DFT results

Calculations on tetragonal CrMn2NSn (P4/mmm, no. 123) with r²SCAN yield a states at the Fermi level per eV per atom of its element (Cr 3d) of 0.32, a states at the Fermi level per eV per atom of its element (Mn 3d) of 0.33, a states at the Fermi level per eV per atom of its element (Sn 5s) of 0.033, a states at the Fermi level per eV per atom of its element (Sn 5p) of 0.27 and a states at the Fermi level per eV per atom of its element (N 2p) of 0.063. Calculations on Sc6GaP2 (Immm) with r²SCAN yield a states at the Fermi level per eV per atom of its element (Sc 3d) of 0.82, a states at the Fermi level per eV per atom of its element (Ga 4s) of 0.010, a states at the Fermi level per eV per atom of its element (Ga 4p) of 0.068 and a states at the Fermi level per eV per atom of its element (P 3p) of 0.053. With r²SCAN, we obtain for orthorhombic AlNi2Pd5 (Pbam, no. 55) a states at the Fermi level per eV per atom of its element (Ni 3d) of 1.13, a states at the Fermi level per eV per atom of its element (Pd 4d) of 0.28 and a states at the Fermi level per eV per atom of its element (Al 3p) of 0.21. With r²SCAN, we obtain for Mg7In12Sn (R-3) a states at the Fermi level per eV per atom of its element (In 5s) of 0.14, a states at the Fermi level per eV per atom of its element (In 5p) of 0.40, a states at the Fermi level per eV per atom of its element (Sn 5s) of 0.080 and a states at the Fermi level per eV per atom of its element (Sn 5p) of 0.52. Calculations on orthorhombic Ga3Ge2Y3 (Cmcm, no. 63) with r²SCAN yield a states at the Fermi level per eV per atom of its element (Y 4d) of 0.66, a states at the Fermi level per eV per atom of its element (Ga 4s) of 0.027, a states at the Fermi level per eV per atom of its element (Ga 4p) of 0.23, a states at the Fermi level per eV per atom of its element (Ge 4s) of 0.027 and a states at the Fermi level per eV per atom of its element (Ge 4p) of 0.12. Calculations on cubic Ir2TiZn (Fm-3m, no. 225) with r²SCAN yield a states at the Fermi level per eV per atom of its element (Ti 3d) of 0.046, a states at the Fermi level per eV per atom of its element (Ir 5d) of 0.12 and a states at the Fermi level per eV per atom of its element (Zn 3d) of 0.001. With r²SCAN, we obtain for orthorhombic IrSe2 (Pnma, no. 62) a states at the Fermi level per eV per atom of its element (Ir 5d) of 0.26 and a states at the Fermi level per eV per atom of its element (Se 4p) of 0.22. With r²SCAN, we obtain for monoclinic Ca4InPd (C2/c, no. 15) a states at the Fermi level per eV per atom of its element (Ca 3d) of 0.48, a states at the Fermi level per eV per atom of its element (Pd 4d) of 0.076, a states at the Fermi level per eV per atom of its element (In 5s) of 0.024 and a states at the Fermi level per eV per atom of its element (In 5p) of 0.76. Calculations on orthorhombic CdCrS4Sn (Imma, no. 74) with r²SCAN yield a states at the Fermi level per eV per atom of its element (Cd 4d) of 0.003, a states at the Fermi level per eV per atom of its element (Cr 3d) of 0.63, a states at the Fermi level per eV per atom of its element (Sn 5s) of 0.27, a states at the Fermi level per eV per atom of its element (Sn 5p) of 0.039 and a states at the Fermi level per eV per atom of its element (S 3p) of 0.14. Calculations on tetragonal La4O2Sn3Sr2 (I4/mmm, no. 139) with r²SCAN yield a states at the Fermi level per eV per atom of its element (Sr 4d) of 0.072, a states at the Fermi level per eV per atom of its element (La 5d) of 0.19, a states at the Fermi level per eV per atom of its element (La 4f) of 0.045, a states at the Fermi level per eV per atom of its element (Sn 5s) of 0.005, a states at the Fermi level per eV per atom of its element (Sn 5p) of 0.33 and a states at the Fermi level per eV per atom of its element (O 2p) of 0.007. Calculations on orthorhombic B7Gd3W (Cmcm, no. 63) with r²SCAN yield a states at the Fermi level per eV per atom of its element (Gd 5d) of 0.26, a states at the Fermi level per eV per atom of its element (Gd 4f) of 0.021, a states at the Fermi level per eV per atom of its element (W 5d) of 0.42 and a states at the Fermi level per eV per atom of its element (B 2p) of 0.078. With r²SCAN, we obtain for tetragonal Ca2Ge4Rh3Zn (P-4m2, no. 115) a states at the Fermi level per eV per atom of its element (Ca 3d) of 0.44, a states at the Fermi level per eV per atom of its element (Rh 4d) of 0.70, a states at the Fermi level per eV per atom of its element (Zn 3d) of 0.020, a states at the Fermi level per eV per atom of its element (Ge 4s) of 0.049 and a states at the Fermi level per eV per atom of its element (Ge 4p) of 0.51. With r²SCAN, we obtain for rhombohedral Ca2Mg17 (R-3m, no. 166) a states at the Fermi level per eV per atom of its element (Ca 3d) of 0.85. With r²SCAN, we obtain for monoclinic Hf4NiPt3 (Pm, no. 6) a states at the Fermi level per eV per atom of its element (Hf 5d) of 0.79, a states at the Fermi level per eV per atom of its element (Ni 3d) of 0.30 and a states at the Fermi level per eV per atom of its element (Pt 5d) of 0.11. Calculations on Y6SnGe2Se3 (C2/m) with r²SCAN+rVV10 yield a states at the Fermi level per eV per atom of its element (Y 4d) of 0.20, a states at the Fermi level per eV per atom of its element (Sn 5s) of 0.001, a states at the Fermi level per eV per atom of its element (Sn 5p) of 0.32, a states at the Fermi level per eV per atom of its element (Ge 4s) of 0.001, a states at the Fermi level per eV per atom of its element (Ge 4p) of 0.15 and a states at the Fermi level per eV per atom of its element (Se 4p) of 0.038. With r²SCAN+rVV10, we obtain for orthorhombic Bi5K6Zn (Pmmn, no. 59) a states at the Fermi level per eV per atom of its element (Zn 3d) of 0.006, a states at the Fermi level per eV per atom of its element (Bi 6s) of 0.002 and a states at the Fermi level per eV per atom of its element (Bi 6p) of 0.47. With r²SCAN, we obtain for trigonal C2ScZr3 (P-3m1, no. 164) a states at the Fermi level per eV per atom of its element (Sc 3d) of 0.65, a states at the Fermi level per eV per atom of its element (Zr 4d) of 0.64 and a states at the Fermi level per eV per atom of its element (C 2p) of 0.093. Calculations on monoclinic BiRh3Te5 (P2/m, no. 10) with r²SCAN yield a states at the Fermi level per eV per atom of its element (Bi 6s) of 0.097, a states at the Fermi level per eV per atom of its element (Bi 6p) of 0.19, a states at the Fermi level per eV per atom of its element (Rh 4d) of 0.73, a states at the Fermi level per eV per atom of its element (Te 5s) of 0.078 and a states at the Fermi level per eV per atom of its element (Te 5p) of 0.39. With r²SCAN+rVV10, we obtain for triclinic Ag2AuBaBr8 (P-1, no. 2) a states at the Fermi level per eV per atom of its element (Ag 4d) of 0.51, a states at the Fermi level per eV per atom of its element (Ba 5d) of 0.027, a states at the Fermi level per eV per atom of its element (Au 5d) of 0.016 and a states at the Fermi level per eV per atom of its element (Br 4p) of 0.29. With r²SCAN, we obtain for orthorhombic Ca3PtSr (Cmmm, no. 65) a states at the Fermi level per eV per atom of its element (Sr 4d) of 0.81, a states at the Fermi level per eV per atom of its element (Ca 3d) of 0.43 and a states at the Fermi level per eV per atom of its element (Pt 5d) of 0.096. Calculations on Ti3AlC (Cmcm) with r²SCAN yield a states at the Fermi level per eV per atom of its element (Ti 3d) of 0.96, a states at the Fermi level per eV per atom of its element (Al 3p) of 0.17 and a states at the Fermi level per eV per atom of its element (C 2p) of 0.054. With r²SCAN, we obtain for monoclinic La3Pt4Zn2 (C2/m, no. 12) a states at the Fermi level per eV per atom of its element (La 5d) of 0.84, a states at the Fermi level per eV per atom of its element (La 4f) of 0.090, a states at the Fermi level per eV per atom of its element (Pt 5d) of 0.16 and a states at the Fermi level per eV per atom of its element (Zn 3d) of 0.008. Calculations on hexagonal BGe3V5 (P6_3/mcm, no. 193) with r²SCAN yield a states at the Fermi level per eV per atom of its element (V 3d) of 0.76, a states at the Fermi level per eV per atom of its element (Ge 4s) of 0.003, a states at the Fermi level per eV per atom of its element (Ge 4p) of 0.045 and a states at the Fermi level per eV per atom of its element (B 2p) of 0.036. With r²SCAN, we obtain for monoclinic Mg3MnN6Ta2 (C2/m, no. 12) a states at the Fermi level per eV per atom of its element (Mn 3d) of 0.45, a states at the Fermi level per eV per atom of its element (Ta 5d) of 0.11 and a states at the Fermi level per eV per atom of its element (N 2p) of 0.074.